Computed values

Within r²SCAN+rVV10, a surface N atom (bonded to H and 2 Si, and to Hf of the adsorbate; 0.7 Å below the adsorbate-free surface's top heavy atom) beside intact adsorbed Hf(NMe2)4 on amorphous Si3N4 with 4.3 F and 4.3 NH per nm² (coverage 0.86 per nm²) (remark: one small patch, and a learned potential made the glass; the surface is metastable, as it has a lower form) is found to have a d(N–H) of 1.03 angstrom, a shortest N-Si bond distance of 1.75 angstrom, a distance from N to its farthest bonded Si neighbor of 1.82 angstrom and a N–Hf(ads) bond length of 2.37 angstrom.